Compound & Theory & Remark & Result \\
\hline
N(CH3)3 on W(110) & rev-vdW-DF2 & - & change in zero-point energy upon adsorption 0.05 eV; adsorbate net charge from Bader charge analysis -0.01 e; ΔΦ (after minus before adsorption) at one adsorbate per 1.14 nm² -1.02 eV; highest adsorbate normal-mode frequency (harmonic approximation) 3011 cm-1 \\
NH3 adsorbed on Si-terminated MnP-type RhSi(011) (axes b < a < c) & rev-vdW-DF2 & - & change in zero-point energy upon adsorption 0.11 eV; adsorbate net charge from Bader charge analysis 0.01 e; ΔΦ (after minus before adsorption) at one adsorbate per 1.58 nm² -0.76 eV; highest adsorbate normal-mode frequency (harmonic approximation) 3404 cm-1 \\
SiCl2(CH3)2 on Ru(0001) & rev-vdW-DF2 & - & change in zero-point energy upon adsorption 0 eV; adsorbate net charge from Bader charge analysis 0.02 e; ΔΦ (after minus before adsorption) at one adsorbate per 1.02 nm² -1.61 eV; highest adsorbate normal-mode frequency (harmonic approximation) 3039 cm-1 \\
cyclo[C(CH2CH3)CH2CH2CH2CH2CH] adsorbed on Mo(110) & rev-vdW-DF2 & - & change in zero-point energy upon adsorption -0.12 eV; adsorbate net charge from Bader charge analysis -0.69 e; ΔΦ (after minus before adsorption) at one adsorbate per 1.12 nm² -1.04 eV; highest adsorbate normal-mode frequency (harmonic approximation) 3011 cm-1 \\
CH3NCH2 surface species on a CoSi2(111) slab with silicon termination & rev-vdW-DF2 & - & change in zero-point energy upon adsorption 0.07 eV; adsorbate net charge from Bader charge analysis -1.16 e; ΔΦ (after minus before adsorption) at one adsorbate per 1.12 nm² -0.66 eV; highest adsorbate normal-mode frequency (harmonic approximation) 3010 cm-1 \\
Al(N(CH3)2)2F surface species on the (Al,Co)-terminated CoAl(110) facet & rev-vdW-DF2 & - & change in zero-point energy upon adsorption 0.04 eV; adsorbate net charge from Bader charge analysis -0.32 e; ΔΦ (after minus before adsorption) at one adsorbate per 0.91 nm² -0.55 eV; highest adsorbate normal-mode frequency (harmonic approximation) 2994 cm-1 \\
CH3NH2 surface species on an MoSi2(112) slab (tetragonal, Si-terminated) & rev-vdW-DF2 & - & change in zero-point energy upon adsorption 0.09 eV; adsorbate net charge from Bader charge analysis 0.01 e; ΔΦ (after minus before adsorption) at one adsorbate per 1.24 nm² -1.07 eV; highest adsorbate normal-mode frequency (harmonic approximation) 3370 cm-1 \\
Al[CH3CH(CH2)CH3]3 adsorbate on Al3Sc(111) with mixed Al/Sc termination & rev-vdW-DF2 & - & change in zero-point energy upon adsorption -0.03 eV; adsorbate net charge from Bader charge analysis -0.33 e; ΔΦ (after minus before adsorption) at one adsorbate per 2.03 nm² -0.30 eV; highest adsorbate normal-mode frequency (harmonic approximation) 3017 cm-1 \\
O2* on Al/Ir-terminated IrAl(110) & rev-vdW-DF2 & some starts fell apart, so it may be short-lived & change in zero-point energy upon adsorption 0.04 eV; adsorbate net charge from Bader charge analysis -1.21 e; ΔΦ (after minus before adsorption) at one adsorbate per 1.02 nm² 0.36 eV; highest adsorbate normal-mode frequency (harmonic approximation) 726 cm-1 \\
TiI3* on TiSi2(131) (C54 phase, Si/Ti termination, cell with a < b < c) & rev-vdW-DF2 & - & change in zero-point energy upon adsorption 0.03 eV; adsorbate net charge from Bader charge analysis -0.30 e; ΔΦ (after minus before adsorption) at one adsorbate per 1.11 nm² 0.06 eV; highest adsorbate normal-mode frequency (harmonic approximation) 260 cm-1 \\
C6H6 adsorbed on Si-terminated tetragonal WSi2(112) & rev-vdW-DF2 & - & change in zero-point energy upon adsorption 0 eV; adsorbate net charge from Bader charge analysis -1.01 e; ΔΦ (after minus before adsorption) at one adsorbate per 1.24 nm² -0.36 eV; highest adsorbate normal-mode frequency (harmonic approximation) 3083 cm-1 \\
CH3CHCH2 adsorbed on Ir(111) & rev-vdW-DF2 & - & change in zero-point energy upon adsorption 0.04 eV; adsorbate net charge from Bader charge analysis -0.09 e; ΔΦ (after minus before adsorption) at one adsorbate per 1.03 nm² -0.54 eV; highest adsorbate normal-mode frequency (harmonic approximation) 3006 cm-1 \\
SiI3N(C(CH3)(NCH(CH3)2))(CH(CH3)2) adsorbed on Ni-terminated δ-Ni2Si(100) (axes b < a < c) & rev-vdW-DF2 & a lower, chelated state may have been missed & change in zero-point energy upon adsorption -0.03 eV; adsorbate net charge from Bader charge analysis 0.02 e; ΔΦ (after minus before adsorption) at one adsorbate per 1.57 nm² -1.01 eV; highest adsorbate normal-mode frequency (harmonic approximation) 3070 cm-1 \\
AlH(N(CH3)2)2 adsorbed on Al-terminated RuAl(100) & rev-vdW-DF2 & - & change in zero-point energy upon adsorption 0.07 eV; adsorbate net charge from Bader charge analysis -0.53 e; ΔΦ (after minus before adsorption) at one adsorbate per 1.07 nm² -0.63 eV; highest adsorbate normal-mode frequency (harmonic approximation) 3009 cm-1 \\
Al(CH3CH(CH2)CH3)2Br adsorbed on Al-terminated Al3Ta(110) & rev-vdW-DF2 & some starts fell apart, so it may be short-lived & change in zero-point energy upon adsorption -0.01 eV; adsorbate net charge from Bader charge analysis -0.85 e; ΔΦ (after minus before adsorption) at one adsorbate per 1.86 nm² -0.05 eV; highest adsorbate normal-mode frequency (harmonic approximation) 3000 cm-1 \\
SiH3OH surface species on a Mo3Si(110) slab with silicon termination & rev-vdW-DF2 & - & change in zero-point energy upon adsorption 0.02 eV; adsorbate net charge from Bader charge analysis -0.32 e; ΔΦ (after minus before adsorption) at one adsorbate per 1.35 nm² 0.20 eV; highest adsorbate normal-mode frequency (harmonic approximation) 3684 cm-1 \\
N2 on Rh(111) & rev-vdW-DF2 & - & change in zero-point energy upon adsorption 0.06 eV; adsorbate net charge from Bader charge analysis -0.17 e; ΔΦ (after minus before adsorption) at one adsorbate per 1.01 nm² 0.02 eV; highest adsorbate normal-mode frequency (harmonic approximation) 2161 cm-1 \\
CH3CH2NHCH3 adsorbed on Ni(111) & rev-vdW-DF2 & - & change in zero-point energy upon adsorption 0.05 eV; adsorbate net charge from Bader charge analysis 0.10 e; ΔΦ (after minus before adsorption) at one adsorbate per 0.85 nm² -1.32 eV; highest adsorbate normal-mode frequency (harmonic approximation) 3269 cm-1 \\
CH3CHCH2* on Al/Ni-terminated NiAl(110) & rev-vdW-DF2 & - & change in zero-point energy upon adsorption 0.03 eV; adsorbate net charge from Bader charge analysis -0.21 e; ΔΦ (after minus before adsorption) at one adsorbate per 0.94 nm² -0.66 eV; highest adsorbate normal-mode frequency (harmonic approximation) 3067 cm-1 \\
AlBr surface species on an Al3Ti(110) slab with aluminum termination & rev-vdW-DF2 & - & change in zero-point energy upon adsorption 0.04 eV; adsorbate net charge from Bader charge analysis -0.25 e; ΔΦ (after minus before adsorption) at one adsorbate per 1.4 nm² 0.23 eV; highest adsorbate normal-mode frequency (harmonic approximation) 450 cm-1 \\
CpH adsorbed on Si-terminated PtSi(011) (axes b < a < c) & rev-vdW-DF2 & - & change in zero-point energy upon adsorption 0.07 eV; adsorbate net charge from Bader charge analysis -1.06 e; ΔΦ (after minus before adsorption) at one adsorbate per 1.58 nm² -0.46 eV; highest adsorbate normal-mode frequency (harmonic approximation) 3110 cm-1 \\
CH3 on Cu(111) & rev-vdW-DF2 & - & change in zero-point energy upon adsorption 0.11 eV; adsorbate net charge from Bader charge analysis -0.30 e; ΔΦ (after minus before adsorption) at one adsorbate per 0.9 nm² -0.35 eV; highest adsorbate normal-mode frequency (harmonic approximation) 2922 cm-1 \\
CH3I* on Ni/Si-terminated NiSi(111) & rev-vdW-DF2 & - & change in zero-point energy upon adsorption 0.02 eV; adsorbate net charge from Bader charge analysis 0.10 e; ΔΦ (after minus before adsorption) at one adsorbate per 1.16 nm² -0.75 eV; highest adsorbate normal-mode frequency (harmonic approximation) 3107 cm-1 \\
CH3CH2CH2N(CH3)CH3 adsorbed on the Al-terminated θ-CuAl2(001) surface & rev-vdW-DF2 & - & change in zero-point energy upon adsorption 0.05 eV; adsorbate net charge from Bader charge analysis -0.15 e; ΔΦ (after minus before adsorption) at one adsorbate per 1.46 nm² -0.83 eV; highest adsorbate normal-mode frequency (harmonic approximation) 3036 cm-1 \\